Computed values

Formula  Case  Method  Remark  ²H C_Q [MHz]  Asymmetry parameter η of the electric field gradient tensor
amorphous InGaZnO4 of low density (5.24 g/cm³)  H atom (neighbours Zn at 1.64 Å (which has 3 O), Zn at 1.80 Å (3 O); nearest O at 2.69 and 2.81 Å) at interstitial H (charge -1; as H on metal; nearest metals Zn at 1.6 Å, Zn at 1.8 Å, Zn at 3.3 Å, Ga at 3.4 Å and Ga at 3.7 Å)  r2SCAN  such values missed their lab check, which had only other elements; a learned potential made the glass; usually not the lowest form at this charge; the sign means little, as η is near 1  0.040  0.92
amorphous In-Ga-Zn oxide (In:Ga:Zn = 1:4:1)  H atom (neighbours Zn at 1.72 Å (which has 3 O), In at 1.90 Å (4 O); nearest O at 2.67 and 2.91 Å) at an O vacancy holding one H (charge +1; as H on metal; the missing O was bonded to 1 In and 2 Ga; nearest metals Zn at 2.0 Å, In at 2.3 Å, Ga at 2.7 Å, Ga at 3.1 Å and Ga at 3.4 Å)  LAK on r2SCAN geometries  such values missed their lab check, which had only other elements; a learned potential made the glass; includes a lasting rearrangement of the glass  0.053  0.45
a-InGaZnO (In:Ga:Zn = 1:1:2)  H atom (of a hydroxyl; nearest O at 0.972 and 2.28 Å; its O has Zn at 2.05 Å (which has 5 O), In at 2.24 Å (6 O), Zn at 2.24 Å (4 O)) at interstitial H (charge -1; as a hydroxyl; nearest metals Zn at 2.5 Å, In at 2.6 Å, Zn at 2.6 Å, Zn at 2.9 Å and Zn at 3.0 Å)  HSE06 on r2SCAN geometries  such values missed their lab check, which had only other elements; a learned potential made the glass; it may ionize in a larger cell; metals trap two of the electrons, and in HSE06 such forms are almost never as stable as charge +1; includes a lasting rearrangement of the glass  0.289  0.01
a-InGaZnO (In:Ga:Zn = 3:1:2)  H atom (of a hydroxyl; nearest O at 0.977 and 1.90 Å; its O has Zn at 2.05 Å (which has 4 O), In at 2.39 Å (4 O), In at 2.64 Å (6 O)) at interstitial H (charge -1; as a hydroxyl; nearest metals Zn at 2.3 Å, Zn at 2.5 Å, In at 2.6 Å, In at 2.6 Å and In at 2.9 Å)  LAK on r2SCAN geometries  such values missed their lab check, which had only other elements; a learned potential made the glass; it may ionize in a larger cell; metals trap two of the electrons, and in HSE06 such forms are almost never as stable as charge +1  0.258  0.06